Li2AgAs (space group P6_3/mmc, #194); PBEsol; lowest optical phonon frequency at Γ (imaginary shown as negative): -25.31 cm⁻¹
PtNi2Zn (space group I-4m2, #119); HSE06; V/N: 12.8 A^3/atom